formula & case & method & remark & principal ⁶⁹Ga hyperfine value (smallest in size) [MHz] & principal ⁶⁹Ga hyperfine value (middle in size) [MHz] & principal ⁶⁹Ga hyperfine value (largest in size) [MHz] \\
\hline
α-GaN & indium–lithium defect pair (In$_{Ga}$–Li$_{Ga}$), charge -1, spin 1/2, about Cs symmetry, nucleus: Ga with 4 N at 1.88 to 1.97 Å, 3.85 Å from the atom with the most spin, mean of 2 alike & HSE06 & the isotropic part lacks core polarization & -8.06 & -8.90 & -9.13 \\